## TiY4Si2O9F6 in #63
HSE06 results
high-frequency dielectric constant: 2.98
optical refractive index: 1.73
optical anisotropy Δn: 0.039
reflectance in the transparent region below the gap: 0.071
electronic dipole polarizability: 26.4 Å³ per formula unit

## C3H9Li2NO7S in #2, negative charge carriers (e⁻)
r2SCAN+SOC results
remark: The electrons are so heavy that they may hop rather than move in bands, which the calculation assumes
thermoelectric power at 900 K and a carrier density of 1e+18 cm⁻³: -750 uV/K
thermoelectric power at 900 K and a carrier density of 1e+19 cm⁻³: -552 uV/K
thermoelectric power at 900 K and a carrier density of 1e+20 cm⁻³: -352 uV/K
thermoelectric power at 900 K and a carrier density of 1e+21 cm⁻³: -146 uV/K